Simulation summary

crystal & space group & case & functional & remark & result & experiment \\
\hline
zincblende AlN with 16.7% Gd cation substitution & - & stress-free, one quasi-random Al40Gd8N48 cell & LDA & not checked against measurements & a-axis lattice parameter 4.488 Å & - \\
Ca/Hf co-substituted wurtzite AlN with cation-site fractions of 16.7% Ca and 16.7% Hf & - & (0001) film at -2% biaxial strain, one quasi-random Al32Ca8Hf8N48 cell & r2SCAN+rVV10 & not checked against measurements & a-axis lattice parameter 3.232 Å; lattice constant c 5.244 Å & - \\
wz-Al0.67Sc0.33N with a cation-site Y concentration of 16.7% & - & (0001) film at +3% biaxial strain, one quasi-random Al24Sc16Y8N48 cell & LDA & not checked against measurements & a-axis lattice parameter 3.494 Å; lattice constant c 4.614 Å & - \\
Ru2Si & Pnma & - & RPBE & - & a-axis length 5.3328 Å; unit cell dimension b 4.0484 Å; lattice parameter c 7.4769 Å & - \\
Nb3In & Pm-3n & - & r2SCAN & the lattice has imaginary phonons at 295 K in one or more functionals & a-axis length 5.309 Å & a = 5.303 Å (A15, high-pressure phase) \\
Zn-Hf codoped zincblende AlN with 12.5% and 12.5% of the cations replaced, respectively & - & stress-free, one quasi-random Al36Zn6Hf6N48 cell & LDA & not checked against measurements & a-axis lattice parameter 4.431 Å & - \\
HfO2 (polar orthorhombic Pca2₁) doped with Sr on 3.12% of the cation sublattice and charge-balanced by vacancies on 1.56% of O sites & - & (001) film at +2% biaxial strain, one quasi-random Hf31SrO63 cell & r2SCAN+rVV10 & not checked against measurements & a-axis lattice parameter 5.348 Å; cell length b 5.123 Å; lattice constant c 5.010 Å & - \\
rutile TiO2 & - & (001) film at +3% biaxial strain, space group I-4, the ideal rutile cell's axes a ≤ b & LDA & not checked against measurements & cell length a 4.688 Å; unit-cell dimension b 4.688 Å; lattice parameter c 2.874 Å; V_cell/Z 31.58 Å3 & - \\
zinc blende Al0.67Sc0.33N in which O replaces 12.5% of the anions and 4.17% of the cation sites are vacant for charge compensation & - & stress-free, one quasi-random Al30Sc16N42O6 cell & r2SCAN & not checked against measurements & a-axis lattice parameter 4.522 Å & - \\
polar o-ZrO2 co-doped on the cation sublattice with Sc (3.12%) and Ta (3.12%) & - & stress-free, one quasi-random Zr30ScTaO64 cell & r2SCAN & not checked against measurements & a-axis lattice parameter 5.280 Å; cell length b 5.064 Å; lattice constant c 5.091 Å & - \\
anatase TiO2 with 1 In for Ti and 1 Ta for Ti in 8 formula units & - & lowest arrangement found, stress-free, space group P2, the ideal anatase cell's axes a ≤ b & PBEsol & not checked against measurements; its symmetry isn't settled & cell length a 3.808 Å; unit-cell dimension b 3.808 Å; lattice parameter c 9.876 Å; V_cell/Z 35.81 Å3 & - \\
Mg-Si codoped zincblende GaN with 4.17% and 4.17% of the cations replaced, respectively & - & stress-free, one quasi-random Ga44Mg2Si2N48 cell & LDA & not checked against measurements & a-axis lattice parameter 4.451 Å & - \\